Simulation summary

- bare NiAl (110) substrate, surface Ni atom (bonded to 6 Al and 4 Ni, and to Nb of the adsorbate; 0.2 Å below the adsorbate-free surface's top heavy atom) beside intact adsorbed NbCl5, areal coverage of 1.08 per square nanometer: r2SCAN+rVV10 shortest bond length Ni-Al 2.41 Å, longest bond length Ni-Al 2.51 Å, shortest bond length Ni-Ni 2.76 Å, longest bond length Ni-Ni 2.91 Å, bond length Ni-Nb (to the adsorbate) 2.47 Å
- gas-phase protolysis Ru(C2H5)Cp(CO)2 + CH3SH → Ru(CH3S)Cp(CO)2 + C2H6: ωB97X-D3(BJ) reaction entropy at 298 K and 1 bar -14.3 J/(mol K), zero-point contribution to the reaction enthalpy 5.4 kJ/mol
- surface step Rh(acac)3* → Rh(CH3C(O)CHC(CH2)O)(acac)2* + H* on a slab of Rh(211) carrying 5.6 preadsorbed CO per nm², 1.78 nm² cell, acac: acetylacetonate: harmonic transition-state theory on RPBE//rev-vdW-DF2 (remark: any barrier to entering the layer is left out; may be too fast, as any rise to the separated fragments isn't counted) log10 of the reaction probability per collision from the gas (300 °C, if the layer doesn't block it) -29.2
- bare Ir(111) surface, band of the Ir-C stretch of CH3 bonded to Ir (one mode per cell) at the reacting site after the step GaMe3 → GaMe2* + Me*, 1.0 nm² supercell: r2SCAN+rVV10 (remark: not checked against measurements; the product may have lower forms) infrared intensity (per cell, field normal to the surface) 0.0 km/mol
- dititanium nitride [P4_2/mnm], V_N–He complex: r2SCAN+rVV10 on rescaled r2SCAN geometries (remark: not checked against measurements) log10 of the vacancies per host atom needed to trap half of the He (100 °C) -5.6, log10 of the vacancies per host atom needed to trap half of the He (400 °C) -3.1, log10 of the vacancies per host atom needed to trap half of the He (800 °C) -2.0
- amorphous oxide with a metal composition of In:Ga:Zn = 3:1:1, O atom (bonded to 2 In, 1 Ga and 1 Zn; 3.56 Å from the defect) at an O vacancy (charge +2; the missing O was bonded to 2 In and 2 Zn; nearest metals Zn at 2.2 Å, In at 2.5 Å, Zn at 2.6 Å, In at 2.7 Å and Zn at 3.6 Å): LAK on r2SCAN geometries (remark: such values missed their lab check; a learned potential made the glass) quadrupole coupling C_Q of ¹⁷O 2.60 MHz
- dinickel silicide [Pnma], V_Si–Cl complex: r2SCAN+rVV10 on rescaled r2SCAN geometries (remark: not checked against measurements; the small cell strains the interstitial, raising its energy) log10 of the vacancies per host atom needed to trap half of the Cl (100 °C) -61.4, log10 of the vacancies per host atom needed to trap half of the Cl (400 °C) -34.4, log10 of the vacancies per host atom needed to trap half of the Cl (800 °C) -22.0
- shorted capacitor of tetragonal (P4mm) BaTiO3 (001) on SrO-ended SrRuO3(001) and under TiN(001), 17 cation planes thick, ending in TiO2, cubic perovskite SrRuO3 and rock-salt TiN strained to fit the film, abrupt single-domain model, polarized away from the top interface: TASK on r2SCAN+rVV10 geometries (remark: not checked against measurements; the top electrode is strained by up to 6.1%; sensitive to the k-mesh; sensitive to spin; a band edge is near the Fermi level in r2SCAN+rVV10, so carriers may spill into the film) out-of-plane electric field in the film (negative if it opposes the polarization) 0.1 MV/cm
- near-interface O vacancy in Al2SiO5/GaN(0001), 5.0 Å into the amorphous Al2SiO5 from interface 1, the Ga face, (0001), of GaN against Al2SiO5, total charge 0, reaction: the O vacancy + H2 → 2 H on its cations: HSE06 (remark: one path at one site in one model; may include a change elsewhere in the stack; not checked against measurements) forward barrier 1.80 eV, reverse barrier 2.41 eV, reaction energy (final less initial state) -0.61 eV
- substitutional P at the S site in a freestanding 2H-WS2 monolayer under a tensile biaxial strain of 2%: HSE06 (remark: a lower bound, as the guest's own compounds aren't counted; not checked against measurements) formation energy when neutral (W-rich, with P from black P) 0.67 eV, formation energy when neutral (S-rich, with P from black P) 2.02 eV
- α-cristobalite SiO2(101) at 4.9 NH2/nm², etch step (*O)3Si(NH2) + HCl(g) → (*O)3SiCl + NH3(g) (HCl replacing NH2), 1.63 nm² supercell: HSE06-D3(BJ)//r2SCAN+rVV10 (remark: not checked against measurements; a proton is already shared or passed in the adsorbed state; the surface is metastable, as it has a lower form) adsorption energy before reaction (negative if bound) -0.78 eV
- HfO2(-111) (monoclinic, hydroxylated, 2.3 terminal OH nm⁻² + 2.3 bridging OH nm⁻²), N atom (bonded to 2 C and Si, and to Hf of the surface; one of 2 alike) of intact adsorbed SiH2(NEt2)2, areal coverage of 0.57 per square nanometer: PBEsol ΔSCF on r2SCAN+rVV10 geometries (remark: not checked against measurements) core-level N 1s binding-energy shift (relative to N bonded to 2 C and Si in gaseous SiH2(NEt2)2) -0.72 eV